At the DFT-r2SCAN level, Au2PCl (space group R3m, #160) shows a heat of formation of -0.03 eV atom⁻¹. According to DFT-PBE, Ni2AsBr (space group P-6m2) has a heat of formation of -0.09 eV atom⁻¹.